First-principles data

At the HSE06 level, CaSb2RuO6 (R3) (-3% [0001] uniaxial strain) shows a net moment of 0.20 μB/atom. At the PBEsol level, TiCo2NiSi5 (P3m1) shows an energy of formation of -0.58 eV/atom. At the r2SCAN level, Al4GeSb2Se (I-42m) shows a mean electron mass of 0.17 m_e. At the r2SCAN level, OsRu3Te4Se4 (C2/m) shows a volume of 21.0 Å³/atom. At the PBEsol level, NiKO6I (P312) (-1.2% [0001] uniaxial strain) shows a calculated band gap of 1.23 eV. At the r2SCAN level, GaMnSbS (R3m) (remark: not the ground state) shows a largest spin moment on one atom of 4.444 μB. According to HSE06+D3(BJ), As4SO7 (P-1) (at 3 gigapascals) has a calculated smallest direct gap of 3.974 eV. At the r2SCAN level, FePd4Au (Pmmm) (spins parallel) shows a largest spin moment on one atom of 3.518 μB. According to HSE06, the Ta-Mn-Pd compound Ta2MnPd9 (I4/mmm) (+2.4% [100] uniaxial strain) (remark: not the ground state) has a density of states within about 0.4 eV of the Fermi level of 0.384 states/eV per atom, a spin polarisation near the Fermi level of 13.38 %, a largest spin moment on one atom of 4.572 μB and a uniaxial stress, positive in tension of 5.127 GPa. At the SCAN level, barium zirconium oxide (Ba4Zr3O10) (I4/mmm) shows a calculated smallest direct gap of 3.849 eV. At the HSE06+D3 level, AgNCO (P21/m) shows a calculated smallest direct gap of 4.649 eV. At the r2SCAN level, ordered Sc3Te0.5Se0.5 (Amm2) ((001) biaxial strain, ε = +2%) shows a lattice constant a of 8.926 Å, a lattice constant b of 3.759 Å, a lattice constant c of 11.02 Å, a density of 4.278 g/cm³, a mean distance to the nearest neighbour of 2.874 Å and a shortest distance from Sc to its first shell of neighbours of 2.803 Å. At the LDA level, 1T-NbS2 (P-3m1) shows an energy of formation of -1.23 eV/atom. As measured, NbS2 (phase not stated) has a formation enthalpy of -356 kJ/mol (298.15 K). At the HSE06 level, uranium molybdenum carbide (UMo4C4) (I4/m) shows a calculated band gap of 0.00 eV. According to PBEsol+U, cesium barium zinc selenide (Cs2BaZn2Se4) (C2/m) has a mean electron mass of 0.24 m_e. At the r²SCAN+D3(BJ) level, the Cu-Sn-Bi compound CuSnBi (R-3m) shows a density of states within about 0.2 eV of the Fermi level of 0.383 states/eV per atom.